DFT results

reduced-density amorphous InGaZnO4 (ρ = 5.24 g cm⁻³), O atom (bonded to 2 In and 2 Ga; 3.29 Å from the defect) at an O vacancy holding one H (charge +1; as H on metal; the missing O was bonded to 2 Ga and 1 Zn; nearest metals Ga at 1.8 Å, Ga at 2.1 Å, Zn at 2.7 Å, In at 3.6 Å and In at 3.9 Å); HSE06 on r2SCAN geometries (remark: such values missed their lab check; a learned potential made the glass; the sign means little, as η is near 1); ¹⁷O quadrupole coupling constant (C_Q) 3.48 MHz
amorphous In-Ga oxide (In:Ga = 3:1), O atom (bonded to 3 In; to 4 In without the defect; 3.50 Å from the defect) at an O vacancy (charge +2; the missing O was bonded to 2 In and 1 Ga; nearest metals In at 2.4 Å, In at 2.5 Å, Ga at 3.0 Å, In at 3.2 Å and Ga at 3.4 Å); HSE06 on r2SCAN geometries (remark: such values missed their lab check; a learned potential made the glass); ¹⁷O quadrupole coupling constant (C_Q) 3.00 MHz
amorphous In-Ga-O with In:Ga = 1:2, O atom (bonded to 2 In and 2 Ga; 2.90 Å from the defect) at interstitial H (charge -1; as a hydroxyl; nearest metals In at 2.6 Å, In at 2.8 Å, Ga at 2.9 Å, Ga at 3.0 Å and Ga at 3.4 Å); r2SCAN meta-GGA (remark: such values missed their lab check; a learned potential made the glass; metals trap two of the electrons, and in HSE06 such forms are almost never as stable as charge +1; the sign means little, as η is near 1); ¹⁷O quadrupole coupling constant (C_Q) 1.82 MHz; quadrupolar asymmetry parameter η_Q 0.92
amorphous In-Ga-Zn oxide (In:Ga:Zn = 2:3:1), O atom (bonded to 2 In and 1 Ga; 3.15 Å from the defect) at an O vacancy (charge 0; the missing O was bonded to 1 In and 2 Ga; nearest metals In at 1.4 Å, Ga at 2.0 Å, Ga at 2.5 Å, Zn at 3.5 Å and Ga at 3.5 Å); HSE06 on r2SCAN geometries (remark: such values missed their lab check; a learned potential made the glass); ¹⁷O quadrupole coupling constant (C_Q) 5.73 MHz
non-crystalline In–Ga–Zn oxide with [In]:[Ga]:[Zn] = 5:1:3, O atom (bonded to 3 In and 1 Zn; 3.38 Å from the defect) at interstitial H (charge +1; as a hydroxyl; nearest metals Zn at 2.2 Å, Ga at 2.5 Å, In at 2.7 Å, In at 2.7 Å and In at 2.7 Å); HSE06 on r2SCAN geometries (remark: such values missed their lab check; a learned potential made the glass; the structure isn't a minimum in HSE06); ¹⁷O quadrupole coupling constant (C_Q) 2.14 MHz
non-crystalline In–Ga–Zn oxide with [In]:[Ga]:[Zn] = 1:2:1, O atom (bonded to 3 In and 1 Ga; 3.45 Å from the defect) at interstitial H (charge +1; as a hydroxyl; nearest metals Zn at 2.4 Å, Ga at 2.4 Å, In at 2.4 Å, Ga at 2.8 Å and In at 2.8 Å); r2SCAN meta-GGA (remark: such values missed their lab check; a learned potential made the glass); ¹⁷O quadrupole coupling constant (C_Q) 1.43 MHz; quadrupolar asymmetry parameter η_Q 0.55
non-crystalline In–Ga–Zn oxide with [In]:[Ga]:[Zn] = 2:2:1, O atom (bonded to 2 In and 2 Zn; 3.04 Å from the defect) at interstitial H (charge +1; as a hydroxyl; nearest metals Zn at 2.4 Å, Zn at 2.6 Å, In at 2.7 Å, In at 2.7 Å and In at 2.8 Å); r2SCAN meta-GGA (remark: such values missed their lab check; a learned potential made the glass); ¹⁷O quadrupole coupling constant (C_Q) 2.27 MHz; quadrupolar asymmetry parameter η_Q 0.21
non-crystalline In–Ga–Zn oxide with [In]:[Ga]:[Zn] = 3:1:1, O atom (bonded to 2 In and 2 Zn; 2.66 Å from the defect) at an O vacancy (charge 0; the missing O was bonded to 1 In and 3 Zn; nearest metals In at 1.2 Å, Zn at 2.0 Å, Zn at 2.4 Å, Zn at 2.8 Å and Zn at 3.3 Å); HSE06 on r2SCAN geometries (remark: such values missed their lab check; a learned potential made the glass); ¹⁷O quadrupole coupling constant (C_Q) 4.08 MHz
amorphous In-Zn-O with In:Zn = 1:3, O atom (bonded to 1 In and 3 Zn; 2.96 Å from the defect) at an O vacancy holding one H (charge -1; as H on metal; the missing O was bonded to 1 In and 3 Zn; nearest metals Zn at 1.5 Å, Zn at 2.0 Å, Zn at 2.1 Å, In at 2.1 Å and In at 3.5 Å); HSE06 on r2SCAN geometries (remark: such values missed their lab check; a learned potential made the glass; it may ionize in a larger cell; metals trap two of the electrons, and in HSE06 such forms are almost never as stable as charge +1); ¹⁷O quadrupole coupling constant (C_Q) -2.71 MHz
non-crystalline In–Ga–Zn oxide with [In]:[Ga]:[Zn] = 10:1:1, O atom (bonded to 3 In; 3.43 Å from the defect) at an O vacancy holding one H (charge +1; as H on metal; the missing O was bonded to 3 In; nearest metals In at 1.9 Å, In at 2.2 Å, In at 2.8 Å, In at 3.3 Å and In at 3.6 Å); LAK on r2SCAN geometries (remark: such values missed their lab check; a learned potential made the glass); ¹⁷O quadrupole coupling constant (C_Q) 3.84 MHz
non-crystalline In–Ga–Zn oxide with [In]:[Ga]:[Zn] = 1:3:6, O atom (of a hydroxyl; neighbours Ga at 1.86 Å (which has 4 O), Zn at 1.91 Å (4 O); H at 1.005 Å; 1.0 Å from the defect) at interstitial H (charge +1; as a hydroxyl; nearest metals Zn at 2.4 Å, Ga at 2.5 Å, Zn at 2.6 Å, Zn at 2.8 Å and Zn at 2.9 Å); r2SCAN meta-GGA (remark: such values missed their lab check; a learned potential made the glass); ¹⁷O quadrupole coupling constant (C_Q) 5.83 MHz; quadrupolar asymmetry parameter η_Q 0.71
non-crystalline In–Ga–Zn oxide with [In]:[Ga]:[Zn] = 2:1:1, O atom (neighbours Ga at 1.82 Å (which has 4 O), In at 2.08 Å (5 O), In at 2.23 Å (6 O); 3.39 Å from the defect) at an O vacancy (charge 0; the missing O was bonded to 3 In and 1 Zn; nearest metals Zn at 1.7 Å, In at 1.8 Å, In at 2.2 Å, In at 2.6 Å and Zn at 3.5 Å); LAK on r2SCAN geometries (remark: such values missed their lab check; a learned potential made the glass); ¹⁷O quadrupole coupling constant (C_Q) 3.75 MHz; quadrupolar asymmetry parameter η_Q 0.64